crystal, space group, system, method, remark, result
sinoite (Si2N2O), -, "nearest-neighbor O_N–B_Si pair, charge +1, spin 1/2, about C1 symmetry, nucleus: Si with 1 O at 1.60 Å and 3 N at 1.69 to 1.82 Å, 1.82 Å from the atom with the most spin", PBEsol on HSE06 geometries, -, net unpaired spin inside the atomic Voronoi polyhedron -0.002 electrons
α-GaN, -, "nearest-neighbor P_N–Li_Ga pair, charge +1, spin 1/2, about C1 symmetry, nucleus: P with 1 N at 1.75 Å, 1 Li at 2.28 Å and 2 Ga at 2.32 to 2.33 Å, part of the defect and with the most spin", r2SCAN on HSE06 geometries, this charge is never the stable one, net unpaired spin inside the atomic Voronoi polyhedron 0.436 electrons
4H-SiC, P63mc, "nearest-neighbor C_Si–Al_Si pair, 4H polytype, charge 0, spin 1/2, on the quasi-cubic site of Si and the quasi-cubic site of Si, about C1 symmetry, nucleus: Si with 4 C at 1.86 to 1.94 Å, 1.94 Å from the atom with the most spin", HSE06, -, net unpaired spin inside the atomic Voronoi polyhedron 0.002 electrons; integrated s spin density inside the atomic PAW sphere -0.003 electrons; l = 1 component of the spin population in the atom's PAW sphere -0.005 electrons; d-projected spin magnetization within the atom's PAW sphere 0.008 electrons
monoclinic HfO2, P21/c, "nearest-neighbor Nb_Hf–Ca_Hf pair, charge -2, spin 1/2, about C1 symmetry, nucleus: Hf with 7 O at 2.04 to 2.24 Å, 3.59 Å from the atom with the most spin", DD-PBE0 on HSE06 geometries, -, net unpaired spin inside the atomic Voronoi polyhedron 0.001 electrons
cubic Y2O3, Ia-3, "N on O's site next to a vacancy of Y, charge +1, spin 1/2, on the Y site with 6 O at a mean 2.28 Å, about C1 symmetry, nucleus: Y with 6 O at 2.16 to 2.80 Å, 3.72 Å from the atom with the most spin", DD-PBE0 on HSE06 geometries, -, net unpaired spin inside the atomic Voronoi polyhedron 0.002 electrons
zinc-blende GaP, F-43m, "nearest-neighbor Mg_Ga–Cd_Ga pair, charge -1, spin 1/2, about Cs symmetry, nucleus: P with 4 Ga at 2.35 to 2.37 Å, 3.75 Å from the atom with the most spin, mean of 2 alike", r2SCAN on HSE06 geometries, -, net unpaired spin inside the atomic Voronoi polyhedron 0.020 electrons
ZrHfO4, Pc, "nearest-neighbor Y_Zr–Ti_Hf pair, polar orthorhombic phase, Hf and Zr in alternate (001) planes, charge 0, spin 1/2, about C1 symmetry, nucleus: Ti with 7 O at 1.93 to 2.29 Å, part of the defect, 2.03 Å from the atom with the most spin", DD-PBE0 on HSE06 geometries, "a lower, rearranged state exists", net unpaired spin inside the atomic Voronoi polyhedron -0.044 electrons
BN, F-43m, "Cr on B's site, charge +1, spin 1, about Td symmetry, nucleus: Cr with 4 N at 1.77 Å, part of the defect and with the most spin", HSE06, -, net unpaired spin inside the atomic Voronoi polyhedron 1.970 electrons; integrated s spin density inside the atomic PAW sphere 0.018 electrons; l = 1 component of the spin population in the atom's PAW sphere -0.005 electrons; d-projected spin magnetization within the atom's PAW sphere 1.983 electrons
zircon-type HfSiO4, -, "nearest-neighbor Ti_Hf–Si_Hf pair, charge +1, spin 1/2, about C1 symmetry, nucleus: Si with 5 O at 1.72 to 1.85 Å and 1 Si at 2.53 Å, part of the defect, 3.05 Å from the atom with the most spin", PBEsol on HSE06 geometries, -, net unpaired spin inside the atomic Voronoi polyhedron -0.001 electrons
β-Si3N4, -, "point defect Rh_i, charge -2, spin 1/2, about C3h symmetry, nucleus: Si with 4 N at 1.72 to 1.74 Å, 6.05 Å from the atom with the most spin, mean of 6 alike", HSE06, this charge is never the stable one, net unpaired spin inside the atomic Voronoi polyhedron 0.001 electrons
zinc-blende SiGe, -, "nearest-neighbor V_Si–Ga_Si pair, an ordered alloy, charge 0, spin 1/2, about C1 symmetry, nucleus: Ge with 3 Si at 2.40 to 2.41 Å, with the most spin", HSE06, -, net unpaired spin inside the atomic Voronoi polyhedron 0.419 electrons; integrated s spin density inside the atomic PAW sphere 0.042 electrons; l = 1 component of the spin population in the atom's PAW sphere 0.191 electrons; d-projected spin magnetization within the atom's PAW sphere -0.001 electrons
zinc-blende InP, F-43m, "C on P's site next to P on In's site, charge 0, spin 1/2, about Cs symmetry, nucleus: P with 3 In at 2.56 to 2.58 Å and 1 P at 2.60 Å, with the most spin", HSE06, -, net unpaired spin inside the atomic Voronoi polyhedron 0.259 electrons; integrated s spin density inside the atomic PAW sphere 0.039 electrons; l = 1 component of the spin population in the atom's PAW sphere 0.110 electrons; d-projected spin magnetization within the atom's PAW sphere 0.003 electrons